* Hf₂TeO₆ [P2₁/c, No. 14]: DD-r2SCANH with spin-orbit coupling calculated electronic band gap 4.97 eV